Calculated properties

Interstitial Cu in monoclinic HfO2 (P21/c) (charge +2, spin 1/2, about Ci symmetry) was studied in r²SCAN on HSE06 geometries, where its net spin magnetization summed over all Cu sites equals 0.57 electrons, its net spin magnetization summed over all Hf sites equals -0.01 electrons and its net spin magnetization summed over all O sites equals 0.44 electrons.
Cu on Ti's site in tetragonal SrTiO3 (I4/mcm) (charge -1, spin 1, about C1 symmetry) was studied in HSE (remark: some of the distortion may be the host's own), where its net spin magnetization summed over all Cu sites equals 1.10 electrons, its net spin magnetization summed over all O sites equals 0.84 electrons, its net spin magnetization summed over all Sr sites equals -0.02 electrons and its net spin magnetization summed over all Ti sites equals 0.08 electrons.
A Cu interstitial (Cu_{i}) in α-quartz SiO2 (+2 charge state, S = 1/2, symmetry close to C1) was studied in HSE, where its net spin magnetization summed over all Cu sites equals 0.78 electrons, its net spin magnetization summed over all O sites equals 0.22 electrons and its net spin magnetization summed over all Si sites equals 0.00 electrons.
Cu on Ga's site in wurtzite GaN (P63mc) (charge 0, spin 1, about Cs symmetry) was studied in r²SCAN on HSE06 geometries, where its net spin magnetization summed over all Cu sites equals 0.79 electrons, its net spin magnetization summed over all Ga sites equals 0.01 electrons and its net spin magnetization summed over all N sites equals 1.20 electrons.
Within r²SCAN on HSE06 geometries, a Cu-for-Zn substitution paired with a Zn vacancy (CuZn–VZn) in wurtzite ZnO (Q = +1, S = 2, ~C1) (remark: the ground state is unsure; sensitive to the k-mesh) is found to have a net spin magnetization summed over all Cu sites of 0.91 electrons, a net spin magnetization summed over all O sites of 2.86 electrons and a net spin magnetization summed over all Zn sites of 0.23 electrons.
Cu on Ti's site in anatase TiO2 (I41/amd) (charge +1, spin 2, about Cs symmetry) was studied in r²SCAN on HSE06 geometries (remark: a lower, rearranged state exists), where its net spin magnetization summed over all Cu sites equals 1.02 electrons, its net spin magnetization summed over all O sites equals 3.04 electrons and its net spin magnetization summed over all Ti sites equals -0.07 electrons.
Within DD-PBE0 on HSE06 geometries, a Cu-for-Si substitution (CuSi) in zinc blende Si0.5Ge0.5 (ordered alloy, charge state -2, S = 1/2, approximately Cs symmetry) is found to have a net spin magnetization summed over all Cu sites of 0.19 electrons, a net spin magnetization summed over all Ge sites of 0.50 electrons and a net spin magnetization summed over all Si sites of 0.32 electrons.
Cu on Si's site in Si2N2O (Cmc21) (charge -2, spin 1/2, about C1 symmetry) was studied in r²SCAN on HSE06 geometries, where its net spin magnetization summed over all Cu sites equals 0.67 electrons, its net spin magnetization summed over all N sites equals 0.23 electrons, its net spin magnetization summed over all O sites equals 0.07 electrons and its net spin magnetization summed over all Si sites equals 0.02 electrons.